Sn2GeSi5 [Cmm2]
functional: TPSS
remark: doubtful: the gap is so narrow that the bands may be inverted
hole mass (harmonic mean over directions): 0.161 m_e

orthorhombic HfS₂ [Pca2₁]
functional: LDA
hole mass (harmonic mean over directions): 0.358 m_e

orthorhombic Pb₂TiSnO₆ [Pmm2], +1% biaxial strain in the (010) plane
functional: PBE
hole mass (harmonic mean over directions): 0.623 m_e
energy relative to the unstrained cell: 1.101 meV/atom
mean in-plane stress, positive in tension: 1.509 GPa

rhombohedral AlGaO₃ [R32]
functional: revPBE
remark: doubtful
hole mass (harmonic mean over directions): 1.587 m_e

39R-SiC [R3m], +1.5% uniaxial strain along [0001]
functional: PBEsol
hole mass (harmonic mean over directions): 0.715 m_e
energy relative to the unstrained cell: 3.783 meV/atom
uniaxial stress, positive in tension: 7.811 GPa
experiment: SiC (6H, P63mc): hole mass = 1 m_e (p-type, Hall measurements)

orthorhombic GaPO₄ [Pnma], on the lattice of InPO4
functional: rSCAN
remark: doubtful
hole mass (harmonic mean over directions): 2.441 m_e

monoclinic Pb₂O₃ [P2₁/c], +3.6% uniaxial strain along [100]
functional: PBEsol
hole mass (harmonic mean over directions): 2.234 m_e
energy relative to the unstrained cell: 6.355 meV/atom
uniaxial stress, positive in tension: 3.736 GPa

rhombohedral Al₂PAs [R3m]
functional: PW91
hole mass (harmonic mean over directions): 0.277 m_e

RbCsMg2F6 [P4/mmm]
functional: r2SCAN
remark: doubtful
hole mass (harmonic mean over directions): 2.135 m_e

rhombohedral Cd₂GaIn₃O₈ [R3̄m]
functional: r2SCAN
remark: doubtful
hole mass (harmonic mean over directions): 1.629 m_e

trigonal CdZnS₂ [P3m1], on the lattice of CdZnSe2
functional: PBEsol
hole mass (harmonic mean over directions): 0.322 m_e

trigonal Zn₃SeTe₂ [P3m1], +2% biaxial strain in the (0001) plane
functional: r2SCAN
hole mass (harmonic mean over directions): 0.298 m_e
energy relative to the unstrained cell: 6.805 meV/atom
mean in-plane stress, positive in tension: 2.065 GPa